Computed values

compound & case & method & remark & E_B(Hf 4f7/2) (adsorbate-free surface E_vac = 0, calibrated to one experimental line) [eV] \\
\hline
hydroxylated monoclinic HfO₂ (1̄11) facet with 2.3 terminal OH and 2.3 μ-OH groups per nm² & surface Hf atom (bonded to 6 O, and to Cl of the adsorbate; 1.5 Å below the adsorbate-free surface's top heavy atom) beside intact adsorbed SiH3Cl, θ = 0.76 nm⁻² & r2SCAN ΔSCF on r2SCAN+rVV10 geometries & its lab check passed, but had no case like this; partly dissociated, with a bond stretched by over 18%; its calibration, in a metal, may not carry over; at best metastable, as a reacted form is lower; less sure for a transition metal in a compound & 21.54 \\